{"formula": "Rh2Al5 intermetallic", "sg": "P63/mmc, #194", "case": "Sn replacing Al (next to 8 Al and 4 Rh), 1 out of 20", "xc": "r²SCAN", "substitution energy E_sub [eV]": 1.49}
{"formula": "Au3Ag2", "sg": "I4/mmm", "case": "(110) surface, 6.1 Å film", "xc": "PET-OMat-S (machine-learned potential)", "specific surface energy [J m-2]": 0.86}
{"formula": "LaScO3", "sg": "P-6m2", "xc": "PBEsol", "harmonic average of the effective mass of holes over crystal directions [m_0]": 1.465}
{"formula": "YFe2BSi (100) surface", "sg": "I4mm, #107", "case": "film 7.4 angstroms in thickness", "xc": "PBEsol+DMFT", "largest lasting magnetic moment of any d shell in the paramagnetic regime [Bohr magnetons]": 2.037, "largest instantaneous d-shell moment m_inst [Bohr magnetons]": 2.431}
{"formula": "ScZr5Zn4", "sg": "P4/mmm", "case": "(110) surface, 9.2 Å film", "xc": "HISS", "work function [eV]": 3.83}
{"formula": "TiVNi2SiGe3", "sg": "C2/m, #12", "xc": "MACE-MPA-0 (machine-learned potential)", "θD from elastic constants [K]": 342.2}
{"formula": "MgC2", "sg": "P42/mnm", "case": "(100) surface, 11.8 Å film", "xc": "r²SCAN", "electron affinity [eV]": 4.08}
{"formula": "Sc6RuIr4", "sg": "Immm", "xc": "HSE06", "mean density of states in a window of roughly ±0.4 eV centred on EF [states/eV per atom]": 0.361, "mixing enthalpy with respect to Immm Sc6Ir5 and Immm Sc6Ru5 [meV/atom]": -12.38}
{"formula": "Ge6SnTe8", "sg": "R-3, #148", "xc": "HSEsol", "computed bandgap energy [eV]": 0.21}
{"formula": "HfNiGe2 (hafnium nickel germanide)", "sg": "P4/nmm, #129", "xc": "MACE-MPA-0 (machine-learned potential)", "arithmetic mean of the Voigt and Reuss shear moduli [GPa]": 69.36, "Young's modulus E in the Hill approximation [GPa]": 175.2, "single-crystal elastic constant C11 [GPa]": 208.9, "single-crystal elastic constant C12 [GPa]": 81.97, "single-crystal elastic constant C13 [GPa]": 96.53, "single-crystal elastic constant C33 [GPa]": 151.3}
{"formula": "Ga6Al2NP7", "sg": "Pm, #6", "case": "neutral missing P atom (site 5 of 7), supercell of 32 atoms", "xc": "HSE06", "remark": "doubtful", "computed largest eigenvalue gap in the neighborhood of the Fermi level [eV]": 0.833, "net spin magnetisation per cell [Bohr magnetons]": 0.000, "largest local magnetic moment (spin contribution) [Bohr magnetons]": 0.000}
{"formula": "stannite-type Cu2ZnGeTe4", "case": "Sn replacing Te, 1 out of 16", "xc": "PET-OMat-S+D3(BJ) (machine-learned potential)", "substitution energy E_sub [eV]": 1.15}
{"formula": "ordered Hf0.5Zr0.25Ti0.25Se2", "sg": "P2/m, #10", "case": "sheet, layer number N = 1", "xc": "HISS+SOC", "valence band maximum below the vacuum level [eV]": 6.05}
{"formula": "Hf2TaAu", "sg": "P4/mmm", "case": "(110) surface, 11.8 Å film", "xc": "PBEsol", "specific surface energy [J m-2]": 2.03}
{"formula": "carborundum", "sg": "Imm2, #44", "case": "neutral missing C atom (site 2 of 3), supercell of 30 atoms", "xc": "AM05", "mean density of states in a window of roughly ±0.4 eV centred on EF [states/eV per atom]": 0.139}
{"formula": "GeTe", "case": "Se substituting for Te in a sheet, 11.1% Se", "xc": "r²SCAN", "computed largest eigenvalue gap in the neighborhood of the Fermi level [eV]": 1.993, "computed electronic gap between occupied and empty levels [eV]": 1.993}
{"formula": "Ti2NAs", "sg": "P63/mmc, #194", "case": "neutral missing N atom, supercell size: 32 atoms, reference: pure elements", "xc": "r²SCAN+SOC", "remark": "doubtful: it includes the strain energy of another functional's geometry", "defect formation enthalpy ΔHf [eV]": 4.57}
{"formula": "zinc(II) oxide", "case": "P replacing Zn, 1 out of 24", "xc": "PBEsol", "substitution energy E_sub [eV]": 2.02}
{"formula": "Mg2ScNbO6", "sg": "R3", "case": "Ru substituting for Nb, 1 in 4", "xc": "r²SCAN", "substitution energy E_sub [eV]": 6.73}
{"formula": "NbTeSeI2", "sg": "C2/m, #12", "case": "sheet, layer number N = 1", "xc": "r²SCAN+D3(BJ)", "formation energy [eV/atom]": -0.65}
{"formula": "TiCoGe2", "sg": "P4/nmm", "xc": "PET-OMat-S (machine-learned potential)", "lowest zone-centre optic mode frequency (negative when imaginary) [1/cm]": 80.63}
{"formula": "Ca2ZnN2 (calcium zinc nitride)", "sg": "I4/mmm, #139", "xc": "PBEsol", "remark": "doubtful", "low-frequency dielectric constant": 15.5}
{"formula": "V2MoMn intermetallic", "sg": "Fm-3m, #225", "case": "(110) facet, film 8.3 angstroms in thickness", "xc": "optB86b-vdW", "remark": "doubtful: it includes the strain energy of another functional's geometry", "specific surface energy [J m-2]": 3.20}
{"formula": "HgTl4S2", "sg": "P-1", "case": "As substituting for S, 1 in 10", "xc": "r²SCAN", "remark": "doubtful: the result may have an error that comes from the set-up or the analysis", "average of the 6 shortest interatomic distances from the doping site [angstrom]": 3.012}
{"formula": "ordered Ba0.75Ca0.25", "case": "(110) film, thickness ≈ 14 Å, Eu substituted for the outermost Ba", "xc": "HSE06", "remark": "doubtful: this k-mesh is coarse for a metal", "work function [eV]": 2.51}
{"formula": "NaCaP", "sg": "F-43m", "case": "(110) surface, 19.0 Å film", "xc": "PET-OMat-S (machine-learned potential)", "specific surface energy [J m-2]": 0.55}
{"formula": "CaNi3Sb2 (calcium nickel antimonide)", "sg": "C2/m, #12", "case": "(100) facet, film 7.1 angstroms in thickness", "xc": "HSE06", "work function [eV]": 4.22}
{"formula": "RuFe2Al3", "sg": "P4/mmm", "case": "(110) surface, 4.1 Å film", "xc": "SevenNet-l3i5 (machine-learned potential)", "specific surface energy [J m-2]": 2.09}
{"formula": "La2Sc2Bi2P", "sg": "I4/mmm", "xc": "optPBE-vdW", "mean density of states in a window of roughly ±0.2 eV centred on EF [states/eV per atom]": 0.992}
{"formula": "ordered Mg1.5Zn0.5ScAu", "sg": "P-4m2, #115", "case": "Hg replacing Zn, 1 out of 4", "xc": "rVV10", "substitution energy E_sub [eV]": 0.01}
{"formula": "fluorite-type cobalt disilicide", "sg": "Fm-3m, #225", "case": "Cd replacing Co, 1 out of 16", "xc": "optB86b-vdW", "mean density of states in a window of roughly ±0.4 eV centred on EF [states/eV per atom]": 0.328}
{"formula": "Sr4Au2N", "sg": "I4/mmm", "case": "(100) surface, 12.6 Å film", "xc": "BEEF-vdW", "mean density of states in a window of roughly ±0.2 eV centred on EF [states/eV per atom]": 0.526}